{"formula": "homogeneous gas-phase protolytic reaction between SiBr2(OH)2 and H2O producing SiBr(OH)3 and HBr", "xc": "transition-state theory with Eckart tunneling on PBE0-D3(BJ)//ωB97X-D3(BJ)", "remark": "the same calculation in ωB97M-V missed its lab check on rates; part of the path wasn't followed, so the barrier may be higher", "log10 of the bimolecular rate constant in cm³/(molecule·s) at 100 °C (high-pressure limit)": -21.4, "log10 of the bimolecular rate constant in cm³/(molecule·s) at 200 °C (high-pressure limit)": -19.9, "log10 of the bimolecular rate constant in cm³/(molecule·s) at 300 °C (high-pressure limit)": -18.9, "log10 of the bimolecular rate constant in cm³/(molecule·s) at 400 °C (high-pressure limit)": -18.2}